We ran r2SCAN on NaGdPd₂F₈ (#97) and found that its density is 5.60 g/cm³, its energy above competing phases is 26 meV/atom and its cohesive energy is 4.35 eV/atom.
When CaY₃Au₆ (#123) is calculated with r2SCAN, the density is 11.31 g/cm³, the energy above competing phases is 68 meV/atom, the cohesive energy is 4.34 eV/atom and the states at Fermi level is 0.51 per eV per atom.
We ran r²SCAN+rVV10 on Ba₂AgFeS₄ (#11) and found that its density is 4.70 g/cm³, its energy above competing phases is -27 meV/atom and its cohesive energy is 4.59 eV/atom.
We ran PBE on Bi₄Si₃O₁₂ (#217) and found that its density is 7.03 g/cm³, its energy above competing phases is 170 meV/atom and its cohesive energy is 5.06 eV/atom. Experimentally, Bi4Si3O12 (eulytite, I-43d) has a density of 6.6 g/cm³ (298 K).
When CaTa₂O₆ (#155) is calculated with r2SCAN, the density is 7.03 g/cm³, the energy above competing phases is 80 meV/atom and the cohesive energy is 7.07 eV/atom.
When hexagonal Ge₂Sb₂Te₅ (#164) is calculated with PBE, the density is 5.99 g/cm³, the energy above competing phases is 19 meV/atom, the cohesive energy is 2.86 eV/atom and the states at Fermi level is 0.064 per eV per atom. Experimentally, it has a density of 6.441 g/cm³ (trigonal, X-ray density).
When ScPd₂Sn (#194) (without spin polarization) is calculated with r2SCAN, the density is 8.43 g/cm³, the cohesive energy is 4.70 eV/atom and the states at Fermi level is 0.484 per eV per atom.
We ran r²SCAN+rVV10 on KMnP (#129) and found that its density is 3.11 g/cm³, its energy above competing phases is -137 meV/atom and its cohesive energy is 3.34 eV/atom.
When AcSbAs (Cmce) is calculated with r²SCAN+rVV10, the density is 7.85 g/cm³, the energy above competing phases is 32 meV/atom, the cohesive energy is 4.38 eV/atom and the states at Fermi level is 0.25 per eV per atom.
We ran r²SCAN+U+rVV10 on Mn₄F₁₁ (#1) and found that its density is 3.62 g/cm³.
We ran r²SCAN+rVV10 on BaHfBr₆ (#176) and found that its density is 4.71 g/cm³, its energy above competing phases is 59 meV/atom and its cohesive energy is 4.11 eV/atom.
When NaTe (#136) is calculated with r²SCAN+rVV10, the density is 3.14 g/cm³, the energy above competing phases is 109 meV/atom and the cohesive energy is 2.56 eV/atom.
We ran r2SCAN on Na₂Fe₅O₉ (#164) and found that its density is 3.81 g/cm³, its energy above competing phases is 75 meV/atom, its cohesive energy is 4.81 eV/atom and its states at Fermi level is 0.24 per eV per atom.
We ran r²SCAN+rVV10 on Li₆LaSb₃ (#166) and found that its density is 4.37 g/cm³, its energy above competing phases is 1 meV/atom and its cohesive energy is 3.14 eV/atom.
We ran r²SCAN+rVV10 on Li₅SbS (#109) and found that its density is 2.65 g/cm³, its energy above competing phases is 94 meV/atom and its cohesive energy is 2.97 eV/atom.
When CaRu2As2 (I4/mmm) is calculated with PBE, the density is 7.06 g/cm³, the energy above competing phases is -86 meV/atom, the cohesive energy is 4.91 eV/atom and the states at Fermi level is 0.30 per eV per atom.